{"compound": "the reaction SiHCH3* → CH3* + SiH* on Sc/Si-terminated ScSi(010) (axes c < a < b)", "method": "rev-vdW-DF2", "carbon-silicon distance in the activated complex (bond being broken) [Å]": 2.75, "ν_imag of the transition state (magnitude, slab frozen) [cm-1]": 210, "net atomic Bader charges summed over the adsorbate in the transition state [e]": -1.06, "zero-point energy contribution to the forward activation barrier [eV]": -0.09}
{"compound": "polar o-phase (Pca21) ZrO2 (001) film with 6 layers of metal ions and vacuum on both sides", "system": "polar c axis, 1×2 cell, 2 OH⁻ on the P+ face and 2 H⁺ on the P− face, 2 Lu_Zr + 1 V_O per 53 Å² cell, Lu in the outermost cation layer of the P− face", "method": "r2SCAN+rVV10", "remark": "this method missed its lab check; the doped film is only metastable with the dopants in the middle; includes a rearrangement of a face with the dopants in the middle", "segregation energy of Lu from the film's middle, negative if favorable [eV per Lu]": -0.133}
{"compound": "adsorbate-free α-Al2O3(0001)", "system": "etch step PF3(g) → F (on 1 Al) + PF2 (on 1 Al and 1 O), with the surface's Al-O parted (PF3 breaking its P-F bond), 1.37 nm² surface cell", "method": "transition-state theory on rev-vdW-DF2//r2SCAN+rVV10", "remark": "not checked against measurements", "base-10 logarithm of the reaction rate in s⁻¹ per unoccupied site, starting from the gaseous reactant at 1 Torr and 600 °C": 3.5, "log10 k (k in s⁻¹, reaction from the adsorbed state, 25 °C)": 8.7, "log10 k (k in s⁻¹, reaction from the adsorbed state, 250 °C)": 10.0, "log10 k (k in s⁻¹, reaction from the adsorbed state, 600 °C)": 10.7}
{"compound": "monoclinic HfO2(001) hydroxylated to 7.6 bridged OH groups/nm²", "system": "surface O atom (bonded to 2 Hf, and to Zr of the adsorbate; 0.1 Å below the adsorbate-free surface's top heavy atom; one of 2 alike) beside reacted ZrCp(NMe2)3 (turned into C11H24N3Zr (with H from the slab, on Hf and O)), coverage 0.95 × 10¹⁴ cm⁻²", "method": "HSE06 ΔSCF on r2SCAN+rVV10 geometries", "remark": "its lab check passed, but had no case like this; other products may be lower", "O 1s core ionization energy (relative to the vacuum level of the surface with no adsorbate, calibrated using one experimental peak) [eV]": 534.80, "binding energy offset of the oxygen 1s photoemission peak from the substrate's own peak [eV]": -0.51}
{"compound": "indium gallium oxide (amorphous, 1 In per 5 Ga)", "system": "In atom (bonded to 5 O at 2.08 to 2.27 Å), pristine, quenched model 6", "method": "LAK on r2SCAN geometries", "remark": "such values missed their lab check, which had only other elements; a learned potential made the glass", "quadrupole coupling constant C_Q of ¹¹⁵In [MHz]": -110}
{"compound": "reaction H2* → 2 H* on Si-terminated tetragonal WSi2(112) precovered with 4.8 CH per nm²", "system": "surface cell area 1.24 nm²", "method": "r2SCAN+rVV10//rev-vdW-DF2", "remark": "the same calculation in rev-vdW-DF2 missed its lab check on clean surfaces' barriers; the surface itself rearranges; it binds differently on the clean surface", "difference in gas-referenced transition-state energy between the covered and clean surfaces (covered − clean) [eV]": 0.02}
{"compound": "O at an interstitial site in amorphous In-Zn oxide (In:Zn = 5:1 at. ratio)", "system": "where the defect of charge 0 is a peroxide species, first O coordinated to Zn at 1.95 Å and In at 2.36 Å, second to Zn at 2.12 Å and In at 2.15 Å, EF at the bottom of the conduction band, with respect to 1/2 O2", "method": "HSE06 hybrid DFT", "remark": "a learned potential made the glass; not checked against measurements, and a related check on crystals missed; one site in one model; includes a lasting rearrangement of the glass", "formation energy of the defect in the -2 charge state [eV]": -0.40}
{"compound": "monoclinic ZrO2", "space_group": "P21/c", "system": "C on O's site next to C on O's site, charge -1, spin 1/2, on the O site with 4 Zr at a mean 2.21 Å and the O site with 3 Zr at a mean 2.09 Å, about C1 symmetry, nucleus: Zr with 5 O at 2.04 to 2.51 Å and 2 C at 2.14 to 2.18 Å, 2.18 Å from the atom with the most spin", "method": "PBEsol on HSE06 geometries", "remark": "this charge is never the stable one", "spin density integrated over the atom's Voronoi cell [electrons]": 0.023}
{"compound": "Ru(0001) (clean surface)", "system": "C atom (bonded to N and 3 C; one of 2 alike) of intact adsorbed W(NtBu)2(NMe2)2, coverage 0.63 × 10¹⁴ cm⁻²", "method": "r2SCAN on r2SCAN+rVV10 geometries", "remark": "partly dissociated, with a bond stretched by over 18%; at best metastable, as a reacted form is lower", "Bader charge on C in the ground state [e]": 0.38, "final-state Bader charge of C, including the core-hole charge [e]": -0.69, "Bader electron gain ΔN of the adsorbate in response to core ionization (overestimates the transferred charge)": 0.66, "highest minus lowest initial-state C 1s core-level shift (CLS) among like atoms [eV]": 0.34}
{"compound": "N vacancy near the interface of SiO2 on the polar faces of GaN", "system": "3.2 Å into the GaN from interface 2, the N face, (000-1), of GaN against SiO2, at a site bonded to 4 Ga, Fermi level at the VBM of GaN, against N2 molecules", "method": "HSE06 hybrid DFT", "remark": "one site in one model; not converged with the cell's size; not checked against measurements", "formation energy, charge state +3 [eV]": -0.91, "formation energy, charge state +2 [eV]": 0.02}
{"compound": "amorphous Ga2O3", "system": "O atom (bonded to 3 Ga; 3.04 Å from the defect) at an O vacancy (charge 0; the missing O was bonded to 3 Ga; nearest metals Ga at 1.4 Å, Ga at 1.5 Å, Ga at 2.3 Å, Ga at 3.3 Å and Ga at 3.3 Å)", "method": "HSE06 on r2SCAN geometries", "remark": "such values missed their lab check; a learned potential made the glass", "¹⁷O quadrupole coupling constant (C_Q) [MHz]": 5.80}
{"compound": "diffusion of the interstitial N along the coincidence interface of tetragonal MoSi2(110) with N-terminated WC-type TaN(0001)", "system": "4:9 coincidence cell, rotation angle 0.1°, TaN strained by 2.8% and 2.5%", "method": "DFT (PBEsol)", "remark": "the same calculation in r2SCAN missed its lab check; an idealized interface; some host atoms leave their sites in the lowest form", "energy barrier to migration along [-111] [eV]": 1.81, "migration activation energy in-plane, at right angles to [-111] [eV]": 1.81, "migration barrier along the easiest direction, referenced to bulk [eV]": 0.87, "migration barrier in the easiest direction minus the bulk's, plus the segregation energy [eV]": -2.44}
{"compound": "Ni(iPr-amd)2 adsorbed on Ni/Si-terminated NiSi(111) precovered with 0.6 iPr-amd per nm²", "system": "1.54 nm² cell, iPr-amd: N,N'-diisopropylacetamidinate", "method": "optB88-vdW//rev-vdW-DF2", "remark": "the same calculation in rev-vdW-DF2 missed its lab check on clean surfaces; the surface itself rearranges", "surface binding energy of the adsorbate, Eb (negative if bound) [eV]": -2.84}
{"compound": "the reaction cyclo[C(CHCH3)CHCHCHCH]* → cyclo[C(CHCH2)CHCHCHCH]* + H* on Al-terminated Ni2Al3(10-11)", "method": "rev-vdW-DF2", "carbon-hydrogen distance in the activated complex (bond being broken) [Å]": 1.85, "ν_imag of the transition state (magnitude, slab frozen) [cm-1]": 437, "net atomic Bader charges summed over the adsorbate in the transition state [e]": -1.56, "zero-point energy contribution to the forward activation barrier [eV]": -0.15}
{"compound": "wet-chemical oxidation of the Ge-Si bond in SiGe (GeH3-SiH3 cluster) by F⁻-containing aqueous H2O2", "system": "3 additional explicit water molecules, 1 M preassociated etchant, stepwise oxidation", "method": "PBE0-D3(BJ)/SMD//B3LYP-D4", "remark": "this method missed its lab check; the change with temperature is unreliable; ωB97M-V's barriers for Ge and SiGe are far above those from measured etch rates", "common logarithm of the transition-state theory (TST) rate per bond per second with 1 molar pre-associated etchant at 80 °C": -2.4}
{"compound": "α-cristobalite SiO2(101) surface with 4.9 single silanol groups per nm²", "system": "band of the S-H stretch of weakly hydrogen-bonded SH bonded to Mo (one mode per cell) at the reacting site after the step O-MoOCl3* + H2S → O-MoOCl2(SH)* + HCl (earlier: MoOCl4 binds at O-H and loses Cl as HCl), cell area 1.6 nm²", "method": "rev-vdW-DF2", "remark": "the product may have lower forms", "avg. bond length (stretching bonds) [Å]": 1.362}